1. MgO, Pd(Mg), net spin moment: 1 μB for charge -1, 0 μB for charge -2: DD-r2SCAN (remark: such values missed their lab check) lattice relaxation energy in charge state -1, starting from the relaxed structure of charge state -2 1.54 eV, Huang–Rhys factor for lattice relaxation after the charge-state change -2 → -1, evaluated in charge state -1 38, effective vibrational energy ħΩ of the charge -1 state along the -1/-2 configuration coordinate 33 meV, lattice relaxation energy in charge state -2, starting from the relaxed structure of charge state -1 1.44 eV, Huang–Rhys factor for lattice relaxation after the charge-state change -1 → -2, evaluated in charge state -2 37, effective vibrational energy ħΩ of the charge -2 state along the -1/-2 configuration coordinate 32 meV
2. GaAs, Ag(Ga), net spin moment: 2 μB for charge 0, 1 μB for charge -1: HSE06 (remark: such values missed their lab check) lattice relaxation energy in charge state 0, starting from the relaxed structure of charge state -1 0.09 eV, Huang–Rhys factor for lattice relaxation after the charge-state change -1 → 0, evaluated in charge state 0 6.4, effective vibrational energy ħΩ of the charge 0 state along the 0/-1 configuration coordinate 12 meV, lattice relaxation energy in charge state -1, starting from the relaxed structure of charge state 0 0.10 eV, Huang–Rhys factor for lattice relaxation after the charge-state change 0 → -1, evaluated in charge state -1 7.0, effective vibrational energy ħΩ of the charge -1 state along the 0/-1 configuration coordinate 13 meV
3. beta-Ga2O3 [C2/m], Be on Ga's site, on the Ga site with 4 O neighbours at a mean 1.84 Å, net spin 1 μB at charge 0 and 0 μB at charge -1: HSE06 (remark: such values missed their lab check) lattice relaxation energy in charge state 0, starting from the relaxed structure of charge state -1 1.15 eV, Huang–Rhys factor for lattice relaxation after the charge-state change -1 → 0, evaluated in charge state 0 28, effective vibrational energy ħΩ of the charge 0 state along the 0/-1 configuration coordinate 36 meV, lattice relaxation energy in charge state -1, starting from the relaxed structure of charge state 0 1.59 eV, Huang–Rhys factor for lattice relaxation after the charge-state change 0 → -1, evaluated in charge state -1 34, effective vibrational energy ħΩ of the charge -1 state along the 0/-1 configuration coordinate 42 meV
4. cubic diamond (C), B(C)-v(C) associate, net spin moment: 2 μB for charge -1, 1 μB for charge -2: DD-r2SCAN (remark: the pair isn't bound at some charges; such values missed their lab check) lattice relaxation energy in charge state -1, starting from the relaxed structure of charge state -2 0.19 eV, Huang–Rhys factor for lattice relaxation after the charge-state change -2 → -1, evaluated in charge state -1 2.7, effective vibrational energy ħΩ of the charge -1 state along the -1/-2 configuration coordinate 68 meV, lattice relaxation energy in charge state -2, starting from the relaxed structure of charge state -1 0.17 eV, Huang–Rhys factor for lattice relaxation after the charge-state change -1 → -2, evaluated in charge state -2 2.6, effective vibrational energy ħΩ of the charge -2 state along the -1/-2 configuration coordinate 65 meV
5. GaN, As(N)-F(N) associate, spin magnetic moments of 0 and 1 μB in charge states +2 and +1, respectively, metastable in charge state +2: DD-r2SCAN (remark: one charge is never the lowest (negative U); from an extrapolated curve; such values missed their lab check) lattice relaxation energy in charge state +1, starting from the relaxed structure of charge state +2 1.37 eV
6. alpha-Al2O3 [#167], N(O)-v(O) associate, net spin moment: 1 μB for charge 0, 0 μB for charge -1: DD-r2SCAN (remark: such values missed their lab check) lattice relaxation energy in charge state 0, starting from the relaxed structure of charge state -1 1.72 eV, Huang–Rhys factor for lattice relaxation after the charge-state change -1 → 0, evaluated in charge state 0 28, effective vibrational energy ħΩ of the charge 0 state along the 0/-1 configuration coordinate 54 meV, lattice relaxation energy in charge state -1, starting from the relaxed structure of charge state 0 1.64 eV, Huang–Rhys factor for lattice relaxation after the charge-state change 0 → -1, evaluated in charge state -1 28, effective vibrational energy ħΩ of the charge -1 state along the 0/-1 configuration coordinate 52 meV
7. InGaZnO4 [#10], Ga(Zn)-O(i) associate, cation-ordered structure, total magnetic moment 0 μB for q = +1 and 1 μB for q = 0, metastable configuration at q = +1: HSE06 (remark: a lower electronic state was found; one charge is never the lowest (negative U); the pair isn't bound at some charges; from an extrapolated curve; such values missed their lab check) lattice relaxation energy in charge state 0, starting from the relaxed structure of charge state +1 4.17 eV
8. 4H-SiC [#186], Cl(C)-v(Si) associate, on a hexagonal C lattice site and a quasi-cubic Si lattice site, total spin moment 1 μB in the 0 charge state and 0 μB in the -1 charge state: DD-r2SCAN (remark: such values missed their lab check) lattice relaxation energy in charge state 0, starting from the relaxed structure of charge state -1 0.39 eV, Huang–Rhys factor for lattice relaxation after the charge-state change -1 → 0, evaluated in charge state 0 5.5, effective vibrational energy ħΩ of the charge 0 state along the 0/-1 configuration coordinate 63 meV, lattice relaxation energy in charge state -1, starting from the relaxed structure of charge state 0 0.42 eV, Huang–Rhys factor for lattice relaxation after the charge-state change 0 → -1, evaluated in charge state -1 5.8, effective vibrational energy ħΩ of the charge -1 state along the 0/-1 configuration coordinate 67 meV
9. ZnO, Te(O), net spin moment: 0 μB for charge +2, 1 μB for charge +1: r2SCAN (remark: one charge would lose its carrier to a band; from an extrapolated curve; such values missed their lab check) lattice relaxation energy in charge state +2, starting from the relaxed structure of charge state +1 0.60 eV, lattice relaxation energy in charge state +1, starting from the relaxed structure of charge state +2 1.76 eV
10. alpha-quartz SiO2 [P3221], F on O's site next to a vacancy of O, net spin 1 μB at charge 0 and 0 μB at charge -1, in a metastable form at charge -1: HSE06 (remark: such values missed their lab check) lattice relaxation energy in charge state 0, starting from the relaxed structure of charge state -1 1.49 eV, Huang–Rhys factor for lattice relaxation after the charge-state change -1 → 0, evaluated in charge state 0 37, effective vibrational energy ħΩ of the charge 0 state along the 0/-1 configuration coordinate 33 meV, lattice relaxation energy in charge state -1, starting from the relaxed structure of charge state 0 1.42 eV, Huang–Rhys factor for lattice relaxation after the charge-state change 0 → -1, evaluated in charge state -1 35, effective vibrational energy ħΩ of the charge -1 state along the 0/-1 configuration coordinate 34 meV
11. cubic Y2O3 [Ia-3], Cu on Y's site, on the Y site with 6 O neighbours at a mean 2.28 Å, net spin 2 μB at charge 0 and 1 μB at charge -1, in a metastable form at charge 0: r2SCAN (remark: such values missed their lab check) lattice relaxation energy in charge state 0, starting from the relaxed structure of charge state -1 0.91 eV, Huang–Rhys factor for lattice relaxation after the charge-state change -1 → 0, evaluated in charge state 0 31, effective vibrational energy ħΩ of the charge 0 state along the 0/-1 configuration coordinate 23 meV, lattice relaxation energy in charge state -1, starting from the relaxed structure of charge state 0 1.26 eV, Huang–Rhys factor for lattice relaxation after the charge-state change 0 → -1, evaluated in charge state -1 60, effective vibrational energy ħΩ of the charge -1 state along the 0/-1 configuration coordinate 17 meV
12. m-HfO2, Al(Hf)-v(O) associate, O site, CN = 4 (Hf), d_avg = 2.20 Å, M = 0 μB (q = -1), 1 μB (q = -2): r2SCAN (remark: the pair isn't bound at some charges; one charge would lose its carrier to a band; such values missed their lab check) lattice relaxation energy in charge state -1, starting from the relaxed structure of charge state -2 0.77 eV, Huang–Rhys factor for lattice relaxation after the charge-state change -2 → -1, evaluated in charge state -1 20, effective vibrational energy ħΩ of the charge -1 state along the -1/-2 configuration coordinate 29 meV, effective vibrational energy ħΩ of the charge -2 state along the -1/-2 configuration coordinate 26 meV
13. beta-Si3N4 [P63/m], Ge on Si's site next to Ge on Si's site, net spin 0 μB at charge 0 and 1 μB at charge -1: DD-r2SCAN (remark: one charge is never the lowest (negative U); the pair isn't bound at some charges; such values missed their lab check) lattice relaxation energy in charge state 0, starting from the relaxed structure of charge state -1 1.80 eV, Huang–Rhys factor for lattice relaxation after the charge-state change -1 → 0, evaluated in charge state 0 38, effective vibrational energy ħΩ of the charge 0 state along the 0/-1 configuration coordinate 43 meV, effective vibrational energy ħΩ of the charge -1 state along the 0/-1 configuration coordinate 42 meV, spectral width of the emission at T = 0 K (h⁺ capture, initial q = -1) 0.71 eV
14. monoclinic ZrO2 [P21/c], interstitial C, net spin 0 μB at charge 0 and 1 μB at charge -1, in a metastable form at charge 0: HISS (remark: one charge is never the lowest (negative U); a lower electronic state was found; such values missed their lab check) lattice relaxation energy in charge state 0, starting from the relaxed structure of charge state -1 1.63 eV, Huang–Rhys factor for lattice relaxation after the charge-state change -1 → 0, evaluated in charge state 0 41, effective vibrational energy ħΩ of the charge 0 state along the 0/-1 configuration coordinate 36 meV, lattice relaxation energy in charge state -1, starting from the relaxed structure of charge state 0 1.49 eV, Huang–Rhys factor for lattice relaxation after the charge-state change 0 → -1, evaluated in charge state -1 33, effective vibrational energy ħΩ of the charge -1 state along the 0/-1 configuration coordinate 41 meV
15. ordered Hf0.5Zr0.5O2 [#7], Sb(Hf), spin magnetic moments of 1 and 0 μB in charge states -2 and -3, respectively, metastable in charge state -3: DD-r2SCAN (remark: one charge is never the lowest (negative U); the same atoms are lower as another defect; such values missed their lab check) lattice relaxation energy in charge state -2, starting from the relaxed structure of charge state -3 1.22 eV, Huang–Rhys factor for lattice relaxation after the charge-state change -3 → -2, evaluated in charge state -2 37, effective vibrational energy ħΩ of the charge -2 state along the -2/-3 configuration coordinate 28 meV, effective vibrational energy ħΩ of the charge -3 state along the -2/-3 configuration coordinate 21 meV
16. Si, C(Si)-Cl(i) associate, net spin moment: 0 μB for charge +1, 1 μB for charge 0: r2SCAN (remark: from an extrapolated curve; such values missed their lab check) lattice relaxation energy in charge state 0, starting from the relaxed structure of charge state +1 0.11 eV, Huang–Rhys factor for lattice relaxation after the charge-state change +1 → 0, evaluated in charge state 0 4.8
17. bixbyite In2O3 [#206], Re(In), indium site having 6 oxygen neighbours, mean distance 2.18 Å, excess of spin-up over spin-down worth 2 μB at charge +2 and 3 μB at charge +1, charge +2 relaxed to a metastable form: r2SCAN (remark: such values missed their lab check) lattice relaxation energy in charge state +2, starting from the relaxed structure of charge state +1 0.78 eV, Huang–Rhys factor for lattice relaxation after the charge-state change +1 → +2, evaluated in charge state +2 15, effective vibrational energy ħΩ of the charge +2 state along the +2/+1 configuration coordinate 46 meV, effective vibrational energy ħΩ of the charge +1 state along the +2/+1 configuration coordinate 45 meV
18. tetragonal SrTiO3, Cd(Ti), net spin moment: 0 μB for charge 0, 1 μB for charge -1: r2SCAN (remark: one charge is never the lowest (negative U); depends on the cell's size; may include a distortion of the host itself; from an extrapolated curve; such values missed their lab check) lattice relaxation energy in charge state 0, starting from the relaxed structure of charge state -1 3.79 eV, lattice relaxation energy in charge state -1, starting from the relaxed structure of charge state 0 3.35 eV
19. anatase TiO2, N(O), spin magnetic moments of 1 and 0 μB in charge states +6 and +5, respectively, metastable in charge state +5: DD-r2SCAN (remark: it has rearranged away from the named sites; one charge is never the lowest (negative U); an unsure charge correction; such values missed their lab check) lattice relaxation energy in charge state +6, starting from the relaxed structure of charge state +5 1.66 eV, Huang–Rhys factor for lattice relaxation after the charge-state change +5 → +6, evaluated in charge state +6 43, effective vibrational energy ħΩ of the charge +6 state along the +6/+5 configuration coordinate 35 meV, lattice relaxation energy in charge state +5, starting from the relaxed structure of charge state +6 1.86 eV, Huang–Rhys factor for lattice relaxation after the charge-state change +6 → +5, evaluated in charge state +5 40, effective vibrational energy ħΩ of the charge +5 state along the +6/+5 configuration coordinate 43 meV
20. hexagonal La2O3, Ni(La), net spin moment: 3 μB for charge 0, 2 μB for charge -1: r2SCAN (remark: such values missed their lab check) lattice relaxation energy in charge state 0, starting from the relaxed structure of charge state -1 1.06 eV, Huang–Rhys factor for lattice relaxation after the charge-state change -1 → 0, evaluated in charge state 0 24, effective vibrational energy ħΩ of the charge 0 state along the 0/-1 configuration coordinate 39 meV, lattice relaxation energy in charge state -1, starting from the relaxed structure of charge state 0 1.14 eV, Huang–Rhys factor for lattice relaxation after the charge-state change 0 → -1, evaluated in charge state -1 28, effective vibrational energy ħΩ of the charge -1 state along the 0/-1 configuration coordinate 36 meV
21. HfSiO4 [I41/amd], Cu on Hf's site, net spin 3 μB at charge 0 and 2 μB at charge -1: r2SCAN (remark: the same atoms are lower as another defect; the spin is unsure; from an extrapolated curve; such values missed their lab check) lattice relaxation energy in charge state 0, starting from the relaxed structure of charge state -1 0.56 eV, Huang–Rhys factor for lattice relaxation after the charge-state change -1 → 0, evaluated in charge state 0 13
22. h-BN [P63/mmc], vacancy of B, net spin 1 μB at charge 0 and 2 μB at charge -1: r2SCAN (remark: may be a broken-symmetry spin state; such values missed their lab check) lattice relaxation energy in charge state 0, starting from the relaxed structure of charge state -1 0.39 eV, Huang–Rhys factor for lattice relaxation after the charge-state change -1 → 0, evaluated in charge state 0 4.4, effective vibrational energy ħΩ of the charge 0 state along the 0/-1 configuration coordinate 72 meV, lattice relaxation energy in charge state -1, starting from the relaxed structure of charge state 0 0.40 eV, Huang–Rhys factor for lattice relaxation after the charge-state change 0 → -1, evaluated in charge state -1 4.5, effective vibrational energy ħΩ of the charge -1 state along the 0/-1 configuration coordinate 72 meV
23. ordered Ga0.875Al0.125As [#216], Mo(i), alloy with an ordered atomic arrangement: r2SCAN with HSE06 band edges (remark: a lower state may be missing; unreliable, as a larger cell changes the relaxation energy greatly) structural relaxation energy after a defect of charge 0 captures a hole 0.14 eV, ⟨ħω⟩ (h⁺ capture, initial q = 0) 22 meV
24. wurtzite BeO, v(Be), net spin moment: 1 μB for charge -1, 0 μB for charge -2: DD-r2SCAN (remark: such values missed their lab check) lattice relaxation energy in charge state -1, starting from the relaxed structure of charge state -2 1.39 eV, Huang–Rhys factor for lattice relaxation after the charge-state change -2 → -1, evaluated in charge state -1 13, effective vibrational energy ħΩ of the charge -1 state along the -1/-2 configuration coordinate 98 meV, lattice relaxation energy in charge state -2, starting from the relaxed structure of charge state -1 1.55 eV, Huang–Rhys factor for lattice relaxation after the charge-state change -1 → -2, evaluated in charge state -2 13, effective vibrational energy ħΩ of the charge -2 state along the -1/-2 configuration coordinate 112 meV